Simulation summary

compound, case, theory, remark, result
diamond (Fd-3m) with In on 3.12% of the C sites (5.5×10²¹ cm⁻³), "periodic array of neutral dopants, at the undoped r2SCAN lattice, no spin-orbit coupling", LAK on r2SCAN geometries, not checked against measurements; its carriers are neither clearly free nor bound, "CBM energy of the doped crystal relative to the pristine CBM, after alignment at the host cores 0.166 eV; Bloch spectral weight of the CB edge 73 %; indium character of the conduction band edge 5.5 %"
AlP (F-43m) with Si on 3.12% of the P sites (7.6×10²⁰ cm⁻³), "periodic array of neutral dopants, at the undoped r2SCAN lattice, site symmetry -43m, no spin-orbit coupling", TASK on r2SCAN geometries, "not checked against measurements; another form is close in energy, and other methods may prefer it; its carriers are neither clearly free nor bound", "CBM energy of the doped crystal relative to the pristine CBM, after alignment at the host cores 0.027 eV; Bloch spectral weight of the CB edge 100 %; silicon character of the conduction band edge 1.1 %; spin splitting at the bottom of the conduction band (E_minority − E_majority) 0.007 eV"
Si3Ge (P-4m2) with Cd on 6.25% of the Ge sites (7.5×10²⁰ cm⁻³), "ordered alloy, periodic array of neutral dopants, at the undoped r2SCAN lattice, no spin-orbit coupling", r²SCAN, not checked against measurements; its carriers are neither clearly free nor bound, "CBM energy of the doped crystal relative to the pristine CBM, after alignment at the host cores 0.097 eV; Bloch spectral weight of the CB edge 95 %; cadmium character of the conduction band edge 2.7 %"
"Sb-substituted ZnSe (F-43m, Se-site dopant fraction 6.25%, dopant concentration 1.4×10²¹ cm⁻³)", "without spin-orbit coupling, periodic arrangement of neutral dopant atoms, undoped bulk r2SCAN cell dimensions", TASK on r2SCAN geometries, not checked against measurements; its carriers are neither clearly free nor bound, "CBM energy of the doped crystal relative to the pristine CBM, after alignment at the host cores 0.194 eV; Bloch spectral weight of the CB edge 95 %; antimony character of the conduction band edge 2.6 %; spin splitting at the bottom of the conduction band (E_minority − E_majority) 0.010 eV"
F-43m SiGe host with magnesium incorporated at 1.56% of the germanium lattice positions (3.7×10²⁰ cm⁻³), "ordered alloy, periodically repeated neutral dopants, lattice constants fixed at the undoped r2SCAN values, no SOC", r²SCAN, not checked against measurements; its carriers are neither clearly free nor bound, "CBM energy of the doped crystal relative to the pristine CBM, after alignment at the host cores 0.034 eV; Bloch spectral weight of the CB edge 98 %; magnesium character of the conduction band edge 0.2 %; spin splitting at the bottom of the conduction band (E_minority − E_majority) 0.007 eV"